With DFT (PBEsol), we obtain for Ga4PAsSb2 (Pmm2) (+1.5% uniaxial strain along [010]) a volume of 25.0 Å³ per atom.
With rSCAN, we obtain for Ta₂NbRu (Fm3̄m) a volume of 16.6 Å³ per atom.